Simulation summary

- CaNi4O8 in R-3m, #166, element: Ni: r²SCAN, initial state alone mean initial-state Ni 2p3/2 core-level binding energy 854.28 eV, initial-state ΔE_B of Ni 2p3/2 (max − min over sites) 2.61 eV